With r2SCAN on HSE06 geometries, we obtain for an arsenic–tin defect pair ($\mathrm{As_{Ga}}$–$\mathrm{Sn_{Ga}}$) in zinc-blende GaAs (charge 0, spin 1/2, about Cs symmetry, nucleus: Sn with 4 As at 2.57 to 2.61 Å, part of the defect, 4.87 Å from the atom with the most spin) a net unpaired spin inside the atomic Voronoi polyhedron of 0.006 electrons.
Calculations on vacancy-assisted manganese migration in IrAl (Pm$\bar{3}$m, cubic) (on Al's site, paired with a vacancy of Al) with PBEsol on r2SCAN geometries (remark: the same calculation in r2SCAN missed its lab check) yield an extrinsic diffusion activation energy (fixed vacancy concentration) of 3.12 eV.
With rev-vdW-DF2//r2SCAN+rVV10, we obtain for the reaction SiCl3* → SiCl2* + Cl* (further dissociation; following Si2Cl6 → SiCl3* + SiCl3*; the grafted Si is bonded to no atom of the surface; SiCl3 = trichlorosilyl) on bare TiN(100) (1.16 nm² cell) (remark: not checked against measurements; its electronic state is in doubt) a reaction energy ΔE of 0.08 eV.
With HSE06 ΔSCF on r2SCAN geometries, we obtain for an O atom (of a hydroxyl; neighbours Zn at 2.01 Å (which has 5 O), Ga at 2.16 Å (5 O), In at 2.31 Å (5 O); H at 0.967 Å; 0.97 Å from the defect) at interstitial H (charge -1; as a hydroxyl; nearest metals Zn at 2.4 Å, In at 2.5 Å, In at 2.5 Å, Ga at 2.7 Å and Ga at 2.7 Å) in amorphous multicomponent oxide with In, Ga and Zn cations in a mole ratio of 2:3:1 (remark: a learned potential made the glass; metals trap two of the electrons, and in HSE06 such forms are almost never as stable as charge +1; without the cell's charged background, about 0.2 eV higher per unit of positive charge) an O 1s core-level binding energy shift relative to the O average in the defect-free film of 0.98 eV.
With HSE, we obtain for Ca on Al's site next to Si on Al's site in alpha-Al2O3 (R-3c) (charge +1, spin 1/2, about C1 symmetry, nucleus: Al with 6 O at 1.80 to 2.18 Å, 2.18 Å from the atom with the most spin) (remark: the isotropic part lacks core polarization) a smallest-magnitude principal value of the ²⁷Al hyperfine tensor of -22.5 MHz, an intermediate-magnitude principal value of the ²⁷Al hyperfine tensor of -23.6 MHz and a principal ²⁷Al hyperfine coupling of largest magnitude of -24.2 MHz.
With optB88-vdW//rev-vdW-DF2, we obtain for the elementary step WOCl$_{4}$* → WCl$_{4}$* + O* on tetragonal WSi$_{2}$(112) (Si termination) with CH$_{3}$ pre-adsorbed at 4.8 per nm² (1.24 nm² cell) (remark: the same calculation in rev-vdW-DF2 missed its lab check on clean surfaces' barriers; the clean surface was searched harder than the layer; it binds differently on the clean surface) a transition-state energy relative to that on the clean surface, both referenced to the gas phase of 1.64 eV.
Calculations on interstitial V at the 90° Shockley partial in Si (Fd-3m) (Burgers vector 1/6⟨112⟩, line along ⟨110⟩, glide plane (111), core structure: glide set, with the single-period reconstruction, one defect per 15.4 Å of line) with HSE06 on r2SCAN geometries (remark: the same calculation in r2SCAN missed its lab check; the clean core has a lower form, which was corrected for) yield a dislocation binding energy for a Fermi level 0.1 eV above the valence band maximum, positive if attractive of 0.22 eV and a dislocation binding energy for a Fermi level 0.98 eV above the valence band maximum, positive if attractive of 0.62 eV.
Calculations on a Ga atom (bonded to 4 O; 3.10 Å from the defect) at interstitial H (charge -1; as H on metal; nearest metals Ga at 1.6 Å, Ga at 2.0 Å, Ga at 2.5 Å, Ga at 3.1 Å and Zn at 3.4 Å) in amorphous ternary oxide containing gallium and zinc in a mole ratio of 2 to 1 with r²SCAN (remark: such values missed their lab check; a learned potential made the glass; usually not the lowest form at this charge) yield a NQCC C_Q for Ga-71 of -13.1 MHz and an asymmetry parameter of the nuclear quadrupole interaction of 0.11.
Calculations on gaseous HfI(NMe2)3 (name: tris(dimethylamido)iodohafnium) with G0W0@ωB97X-D3(BJ)//ωB97X-D3(BJ) (remark: not checked against measurements) yield a BE of occupied level 7 (levels counted from the highest, degeneracies grouped) of 13.9 eV, a BE of occupied level 8 (levels counted from the highest, degeneracies grouped) of 15.1 eV, a BE of occupied level 9 (levels counted from the highest, degeneracies grouped) of 15.5 eV, a BE of occupied level 10 (levels counted from the highest, degeneracies grouped) of 15.6 eV, a BE of occupied level 11 (levels counted from the highest, degeneracies grouped) of 16.1 eV and a BE of occupied level 12 (levels counted from the highest, degeneracies grouped) of 19.8 eV.
With harmonic transition-state theory on RPBE//rev-vdW-DF2, we obtain for the reaction Rh(EtCp)(cod)* → Rh(cyclo[C(CHCH3)CHCHCHCH])(cod)* + H* on Rh(211) precovered with 11.2 H per nm² (1.78 nm² cell, cod: 1,5-cyclooctadiene) (remark: an adsorbate's ring lies on the surface, and has nearly left its metal; may be too fast, as any rise to the separated fragments isn't counted; the reactant is unbound in this method, so this means little) a log10 of the forward rate coefficient in s⁻¹ at 200 °C of 5.4, a log10 of the forward rate coefficient in s⁻¹ at 300 °C of 6.7 and a log10 of the forward rate coefficient in s⁻¹ at 400 °C of 7.6.
With r2SCAN on HSE06 geometries, we obtain for an aluminum–zinc defect pair ($\mathrm{Al_{Ga}}$–$\mathrm{Zn_{Ga}}$) in β-Ga$_{2}$O$_{3}$ (C2/m, monoclinic) (charge 0, spin 1/2, on the Ga site with 4 O at a mean 1.84 Å and the Ga site with 6 O at a mean 2.00 Å, about C1 symmetry, nucleus: Ga with 4 O at 1.81 to 1.91 Å, 1.91 Å from the atom with the most spin) a nuclear quadrupole coupling constant (NQCC) of gallium-69 of 25.5 MHz and a net unpaired spin inside the atomic Voronoi polyhedron of -0.006 electrons.
With PBEsol on HSE06 geometries, we obtain for an O vacancy with added 2 F (charge -2; 0.2 Å into the amorphous SiO2 from the interface; nearest its centre are F at 1.1 Å, F at 1.7 Å and O at 2.1 Å) in a stack of monoclinic-phase (001) HfO$_{2}$ on top of a-SiO$_{2}$ (remark: atoms' shifts narrowly missed their lab check; one small model of the interface; atoms move off their sites) an initial-state O 1s core-level shift (CLS) in binding energy due to the defect for a single atom at 3.1 Å from its centre (lower in value of 2 inequivalent sites there) of -2.36 eV, an initial-state O 1s core-electron binding energy shift (ΔCEBE) induced by the defect on one atom lying 3.1 Å from its centre, the higher in value of 2 classes at that radius of -0.62 eV, an initial-state O 1s core-level shift (CLS) in binding energy due to the defect for a single atom at 3.4 Å from its centre (lower in value of 2 inequivalent sites there) of -0.71 eV, an initial-state O 1s core-electron binding energy shift (ΔCEBE) induced by the defect on one atom lying 3.4 Å from its centre, the higher in value of 2 classes at that radius of -0.58 eV, an initial-state O 1s core-level shift (CLS) in binding energy due to the defect for a single atom at 3.5 Å from its centre (lower in value of 2 inequivalent sites there) of -1.37 eV and an initial-state O 1s core-electron binding energy shift (ΔCEBE) induced by the defect on one atom lying 3.5 Å from its centre, the higher in value of 2 classes at that radius of -0.65 eV.
Calculations on the reaction TiCpCl3* → TiCpCl2* + Cl* on Si-terminated C54-TiSi2(111) precovered with 8.8 Si per nm² (1.36 nm² cell) with r2SCAN+rVV10//rev-vdW-DF2 (remark: the same calculation in rev-vdW-DF2 missed its lab check on clean surfaces' barriers) yield a transition-state energy relative to the adsorbed reactant of 0.34 eV, a transition-state energy relative to the gas-phase reactant of -0.25 eV and a transition-state energy relative to that on the clean surface, both referenced to the gas phase of -0.08 eV.
Calculations on gaseous BHMe (name: hydrido(methyl)boron) with G0W0@ωB97X-D3(BJ)//ωB97X-D3(BJ) (remark: not checked against measurements) yield a BE of occupied level 1 (levels counted from the highest, degeneracies grouped) of 8.2 eV, a BE of occupied level 2 (levels counted from the highest, degeneracies grouped) of 12.7 eV, a BE of occupied level 3 (levels counted from the highest, degeneracies grouped) of 13.0 eV, a BE of occupied level 4 (levels counted from the highest, degeneracies grouped) of 14.6 eV, a BE of occupied level 5 (levels counted from the highest, degeneracies grouped) of 14.9 eV and a BE of occupied level 6 (levels counted from the highest, degeneracies grouped) of 16.0 eV.
Calculations on a scandium–yttrium defect pair ($\mathrm{Sc_{Hf}}$–$\mathrm{Y_{Zr}}$) in ordered Hf$_{0.5}$Zr$_{0.5}$O$_{2}$ (Pc, monoclinic) (polar orthorhombic phase, Hf and Zr in alternate (001) planes, charge -1, spin 1/2, about C1 symmetry, nucleus: O with 1 Hf at 2.04 Å, 1 Sc at 2.16 Å and 1 Zr at 2.16 Å, 2.73 Å from the atom with the most spin) with HSE (remark: this charge is never the stable one; the sign means little, as η is near 1) yield an electric quadrupole interaction constant eQV_zz/h of O-17 of 0.81 MHz and a nuclear quadrupole coupling asymmetry η of 1.
With RPBE//rev-vdW-DF2, we obtain for the reaction MoCp(NO)* → Mo(Cp)* + NO* on Mo(111) (remark: this method puts whole depositions too far uphill) a ΔE$_{r}$ (each adsorbed species calculated separately) of -0.93 eV.